Computed values

loss of F⁻ from gaseous SiFCl⁻ to give SiCl by ωB97M-V//ωB97X-D3(BJ) (remark: not checked against measurements) → D(0 K) 3.74 eV
the gas-phase dissociation PH2(NMe2)⁺ → PH(NMe2) + H⁺ by ωB97M-V//ωB97X-D3(BJ) (remark: not checked against measurements) → D(0 K) 8.75 eV
the gas-phase dissociation CuCp(PF3)⁻ → CuCp⁻ + PF3 by ωB97M-V//ωB97X-D3(BJ) (remark: not checked against measurements; a structure keeps a stray imaginary mode) → D(0 K) 1.24 eV
loss of F⁻ from gaseous AsFCl⁻ to give AsCl by ωB97M-V//ωB97X-D3(BJ) (remark: not checked against measurements) → D(0 K) 2.52 eV
the gas-phase dissociation GaCl(NEt2)⁺ → Ga(NEt2) + Cl⁺ by ωB97M-V//ωB97X-D3(BJ) (remark: not checked against measurements; the ion is at best metastable) → D(0 K) 8.74 eV
separation of the isolated, weakly bound cluster anion NI₂⁻ into NI and I⁻ by ωB97M-V//ωB97X-D3(BJ) (remark: not checked against measurements) → D(0 K) 0.66 eV
loss of O⁻ from gaseous RuO₂F₂⁻ to give RuOF₂ by ωB97M-V//ωB97X-D3(BJ) (remark: not checked against measurements; unsure, as CCSD(T) disagrees) → D(0 K) 5.31 eV
loss of I⁻ from gaseous SiHBrI₂⁻ to give SiHBrI by ωB97M-V//ωB97X-D3(BJ) (remark: not checked against measurements) → D(0 K) 1.42 eV